Simulation summary

* CoCp2 adsorbed on Si(100)-(2×1), with one NH2 and one H on each dimer, and every NH2 on the same side of the row, molecularly adsorbed at 0.85 per nm²: r²SCAN+rVV10 shortest nonbonded C···H distance between adsorbate C and surface H 2.55 Å, largest Δd(Co-C) on adsorption -0.040 Å, maximum change in C–C bond length upon adsorption 0.018 Å
* C₂H₆ adsorbed on GaN(0001) with OH on 3/4 of the top Ga atoms and H₂O on the remaining 1/4, molecularly adsorbed at 0.95 per nm²: r²SCAN+rVV10 (remark: the slab has an unscreened polarization field; the surface is metastable, as it has a lower form) shortest nonbonded C···H distance between adsorbate C and surface H 2.56 Å, maximum change in C–C bond length upon adsorption 0.002 Å, largest Δd(C-H) on adsorption 0.002 Å